## HfZr5Ru4 (P4/mmm)
HSE06 results
density of electronic states g(E) within roughly 0.2 eV on either side of the Fermi level: 0.347 states/eV per atom

## ZrRhCuIn, (110)-oriented slab, thickness t ≈ 9 Å
vdW-DF-cx results
density of electronic states g(E) within roughly 0.2 eV on either side of the Fermi level: 0.713 states/eV per atom

## NbMo (Pm-3m), (110) surface, 13.6 Å film
WC results
density of electronic states g(E) within roughly 0.2 eV on either side of the Fermi level: 0.824 states/eV per atom

## ZrSeTe (P21/m), two-dimensional crystal, thickness 1 layer
optB88-vdW results
density of electronic states g(E) within roughly 0.2 eV on either side of the Fermi level: 0.168 states/eV per atom

## HfCoGe2 (P4/nmm)
LDA results
density of electronic states g(E) within roughly 0.2 eV on either side of the Fermi level: 0.539 states/eV per atom

## NiSn4 (P4/nbm), (100) surface, 12.5 Å thick
HSE06 results
density of electronic states g(E) within roughly 0.2 eV on either side of the Fermi level: 0.421 states/eV per atom

## Zr2AuAl2 (P4/mbm), (100) surface, 19.7 Å thick
rVV10 results
density of electronic states g(E) within roughly 0.2 eV on either side of the Fermi level: 0.525 states/eV per atom

## Sc2ZrCo3 (P4/mmm), (101) surface, 11.8 Å thick
HSEsol results
density of electronic states g(E) within roughly 0.2 eV on either side of the Fermi level: 0.350 states/eV per atom
spin polarization around the Fermi energy: 30.21 %
maximum atom-resolved spin moment: 1.601 Bohr magnetons

## Au4AgSn (C2/m)
HSE06 results
density of electronic states g(E) within roughly 0.2 eV on either side of the Fermi level: 0.212 states/eV per atom

## PdAuAg4 (C2/m), (100) surface, 12.8 Å thick
PBEsol results
density of electronic states g(E) within roughly 0.2 eV on either side of the Fermi level: 0.302 states/eV per atom

## ZrTi2C3 (I4/mmm), (110) surface, 6.7 Å thick
r2SCAN results
density of electronic states g(E) within roughly 0.2 eV on either side of the Fermi level: 0.185 states/eV per atom

## Sc2SiS (R-3m), (11-20) surface, 5.5 Å thick
LDA results
density of electronic states g(E) within roughly 0.2 eV on either side of the Fermi level: 0.964 states/eV per atom

## HfMo2Ga2, (100) film, about 10 Å thick (on the ordered crystal's own axes)
PBEsol results
density of electronic states g(E) within roughly 0.2 eV on either side of the Fermi level: 0.721 states/eV per atom

## Au3Sb2 (R-3m)
HSE06 results
density of electronic states g(E) within roughly 0.2 eV on either side of the Fermi level: 0.401 states/eV per atom

## V2Ru2Ga (Cmcm), (110) surface, 11.9 Å thick
HSE06 results
density of electronic states g(E) within roughly 0.2 eV on either side of the Fermi level: 0.325 states/eV per atom

## CaAg2Ga (Pnma), (100) surface, 11.6 Å thick
r2SCAN+rVV10 results
remark: doubtful
density of electronic states g(E) within roughly 0.2 eV on either side of the Fermi level: 0.369 states/eV per atom

## Sc5NO5 (C2/m), (100) surface, 9.4 Å thick
PBEsol results
density of electronic states g(E) within roughly 0.2 eV on either side of the Fermi level: 0.502 states/eV per atom

## Au4Ag3In2 (C2/m)
r2SCAN+SOC results
density of electronic states g(E) within roughly 0.2 eV on either side of the Fermi level: 0.289 states/eV per atom

## TiTa2Nb2 (C2/m), (110) surface, 13.0 Å thick
HSE06 results
density of electronic states g(E) within roughly 0.2 eV on either side of the Fermi level: 0.985 states/eV per atom

## V6Mo, (100)-oriented slab, ≈9-Å-thick layer, film plane {332} in the underlying cubic frame, outermost V exchanged for Ta
HSE06 results
density of electronic states g(E) within roughly 0.2 eV on either side of the Fermi level: 0.806 states/eV per atom

## TiTaMn, (110)-oriented slab, thickness ~11 Å, Fe replacing the outermost Mn atoms
PBEsol results
density of electronic states g(E) within roughly 0.2 eV on either side of the Fermi level: 0.863 states/eV per atom

## CaPt2Ga2, (100)-oriented slab, around 8 Å in thickness, indices relative to the ordered structure's axes, outermost Ca exchanged for Ba
vdW-DF3-opt2 results
density of electronic states g(E) within roughly 0.2 eV on either side of the Fermi level: 0.494 states/eV per atom

## WRu6Al5 (Cmmm), (010) surface, 12.7 Å film
r2SCAN+SOC results
density of electronic states g(E) within roughly 0.2 eV on either side of the Fermi level: 0.576 states/eV per atom

## ZrMoSi (Pnma), (001) surface, 16.3 Å film
PBEsol results
density of electronic states g(E) within roughly 0.2 eV on either side of the Fermi level: 0.547 states/eV per atom